DFT results

1. Ti2Rh4Ni2B in I4/mmm, No. 139, vanadium substitutional on Ti, sublattice concentration 1/8: PET-OMat-S (machine-learned potential) ΔE_sub 1.5 eV
2. Be2HgZnS4 in Cm, (010) surface, 7.3 Å film: hybrid DFT (HSE06) electron affinity 3.4 eV
3. (10-11) Ac2S2Te surface in P-3m1, No. 164, film 11.1 angstroms in thickness: r2SCAN+SOC ionisation energy 2.8 eV
4. Au5CuBi4, (110)-cut slab, ca. 12 Å thick, outermost bismuth exchanged for antimony: hybrid DFT (HSE06) N(E) within ~0.2 eV of EF 0.421 states/eV per atom
5. UCdO4 in Cmmm, (010) surface, 14.1 Å film: LDA+SOC electron affinity 5.2 eV
6. (100) TiRhPtZn surface in I-4m2, No. 119, film 6.0 angstroms in thickness: DFT (r2SCAN) N(E) within ~0.2 eV of EF 0.793 states/eV per atom
7. CsCdInP2 in C2/m, No. 12: DFT (LDA) computed largest Eg near the Fermi energy 0.418 eV, computed energy of the lowest unoccupied state relative to the highest occupied state 0.418 eV
8. LaIrO4 in P21/c, No. 14, Ru substitutional on Ir, sublattice concentration 1/4: DFT (r2SCAN) total spin moment per cell 4.994 Bohr magnetons, maximum local spin moment 1.527 Bohr magnetons